Calculated properties

| compound | system | functional | remark | Cl-Cl interatomic distance at the saddle point, a bond the reaction breaks [angstrom] | lower bound on the imaginary frequency of the transition state [cm^-1] |
|---|---|---|---|---|---|
| Si(111):H with one H per top Si | etch step Cl2(g) → Cl (on a further Si) + Cl (on its neighbour Si), with the surface's Si-Si and Si-Si and Si-H parted (the first reaction of Cl2 near the Si-Si back bond of (*Si)3SiH), 1.15 nm² cell | r2SCAN+rVV10 | - | 2.45 | 345 |
| Ge(100)-(2×1), with one Cl on each dimer atom | etch step Cl2(g) → Cl (held as an anion, near the surface but with no covalent bond to it) + Cl (on the site's own Ge and its neighbour Ge), with the surface's Ge-Ge parted (the first reaction of Cl2 near the Ge-Ge back bond of (*Ge)2(*GeCl)GeCl), 1.28 nm² cell | r2SCAN+rVV10 | the saddle covers only part of the step | 2.10 | 61 |
| 2×1-reconstructed Si$_{0.5}$Ge$_{0.5}$(100) surface, one Cl per dimer atom | etch step Cl2(g) → Cl (near the surface, with no covalent bond to it) + Cl (on a further Si), with none of the surface's bonds parted (the first reaction of Cl2 near the Si-Si back bond of (*Si)SiCl3; once the site has reacted with 2 Cl2), 1.22 nm² cell | r2SCAN+rVV10 | includes the strain of a crowded layer; one random arrangement of the alloy | 2.44 | 184 |